compound  symmetry  system  method  result
hexagonal lithium phosphide  -  biaxially strained by +1% in the (11-20) plane  WC  reciprocal of the direction-averaged inverse hole effective mass 0.611 m_0
MgZnO<sub>2</sub>  No. 123  biaxially strained by +1.2% in the (001) plane  DFT-PBEsol  V/N 9.7 A^3/atom